Relaxed structures from a DFT study of the recoil ejection of F from the surface of hydroxylated monoclinic HfO2(001), with 7.6 bridging OH per nm², then modified (OH replaced by F: 0.9 per nm²)

They can include metastable forms, forms that only their symmetry keeps from distorting, and reference structures, such as a clean host or a free molecule. Many lattices were held, and may come from another functional. Learned potentials proposed many of the starting structures, and made any amorphous part.

A slab (1 F, 15 H, 32 Hf and 71 O atoms), relaxed in r2SCAN with the first 36 atoms held:
119
Lattice="10.179 0 0 0 10.3684 0 0 0 25.5" pbc="T T F"
H 3.292 1.962 2
H 8.381 1.962 2.001
H 3.289 7.146 2
H 8.379 7.145 2
O 3.831 1.323 2.473
O 8.92 1.323 2.473
O 3.829 6.508 2.472
O 8.919 6.507 2.472
H 0.565 0.193 2.641
H 5.654 0.192 2.641
H 0.564 5.377 2.64
H 5.653 5.374 2.643
O 4.339 3.886 2.775
O 9.429 3.885 2.775
O 4.34 9.069 2.774
O 9.429 9.069 2.774
O 1.188 0.791 3.1
O 6.277 0.791 3.099
O 1.187 5.975 3.099
O 6.276 5.973 3.1
Hf 2.993 4.966 3.691
Hf 8.083 4.966 3.691
Hf 2.994 10.15 3.691
Hf 8.083 10.15 3.691
Hf 5.069 2.405 3.925
Hf 10.159 2.406 3.925
Hf 5.069 7.59 3.924
Hf 10.158 7.59 3.924
O 1.733 3.438 4.218
O 6.823 3.437 4.218
O 1.733 8.621 4.218
O 6.823 8.621 4.218
O 3.591 1.225 5.029
O 8.681 1.225 5.029
O 3.591 6.409 5.028
O 8.681 6.409 5.028
O 4.026 3.89 5.31
O 9.115 3.89 5.31
O 4.026 9.074 5.31
O 9.116 9.075 5.31
O 0.815 1.642 5.827
O 5.904 1.641 5.827
O 0.815 6.826 5.825
O 5.904 6.825 5.827
Hf 2.459 2.77 6.194
Hf 7.547 2.77 6.194
Hf 2.458 7.956 6.193
Hf 7.548 7.954 6.194
Hf 9.791 5.404 6.65
Hf 4.7 0.219 6.651
Hf 9.79 0.22 6.651
Hf 4.701 5.403 6.651
O 1.294 4.253 6.942
O 6.381 4.251 6.946
O 1.292 9.438 6.944
O 6.382 9.437 6.944
O 3.135 1.328 7.586
O 8.224 1.329 7.585
O 3.135 6.514 7.584
O 8.224 6.512 7.584
O 3.619 3.839 7.874
O 8.707 3.842 7.873
O 3.616 9.026 7.873
O 8.706 9.025 7.873
O 0.367 0.913 8.517
O 5.459 0.911 8.516
O 0.37 6.095 8.511
O 5.455 6.093 8.518
Hf 2.054 4.946 8.805
Hf 7.141 4.946 8.809
Hf 2.052 10.131 8.808
Hf 7.143 10.127 8.805
Hf 4.292 2.398 9.265
Hf 9.382 2.406 9.26
Hf 4.286 7.585 9.261
Hf 9.381 7.58 9.262
O 0.857 3.515 9.616
O 5.948 3.509 9.622
O 0.854 8.699 9.616
O 5.946 8.696 9.615
O 2.724 1.274 10.155
O 7.817 1.273 10.153
O 2.72 6.458 10.151
O 7.806 6.463 10.15
O 3.169 3.94 10.428
O 8.258 3.948 10.431
O 3.166 9.125 10.429
O 8.263 9.12 10.433
O 10.095 1.754 11.246
O 5.007 6.936 11.241
O 10.097 6.924 11.239
O 5.016 1.739 11.254
Hf 1.676 2.767 11.527
Hf 6.768 2.761 11.528
Hf 1.667 7.946 11.527
Hf 6.755 7.94 11.522
Hf 3.745 0.212 11.776
Hf 8.845 0.222 11.753
Hf 3.746 5.401 11.77
Hf 8.826 5.411 11.781
O 0.468 4.391 12.323
O 5.564 4.393 12.313
O 0.466 9.583 12.305
O 5.569 9.573 12.337
O 2.417 1.316 12.693
O 7.507 1.286 12.696
O 2.417 6.497 12.692
O 7.46 6.484 12.678
H 6.201 10.21 12.739
H 1.091 4.982 12.796
H 6.189 5.006 12.762
H 1.086 10.16 12.8
F 8 9.046 12.897
O 2.906 3.868 12.967
O 7.996 3.854 12.966
O 2.897 9.05 12.967
H 3.413 3.229 13.478
H 8.514 3.229 13.485
H 3.389 8.414 13.499
